palladium segregated at the Cu(111)∥Al-terminated wz-AlN(0001) coincidence interface, most stable site, solute coverage 1 atom per 0.72 nm², 13:9 coincidence cell, 13.9° rotation, AlN strained -2.2% and -2.2% / r²SCAN (remark: an idealized interface, with no sites tried inside the AlN) / r<sub>min</sub>(Pd–Cu) measured from the solute 2.56 Å / r<sub>min</sub>(Pd–Al) measured from the solute 2.65 Å / r<sub>min</sub>(Pd–N) measured from the solute 3.19 Å / Bader charge of the palladium solute -0.91 e / site volume of the Pd solute from Voronoi tessellation 13.3 Å3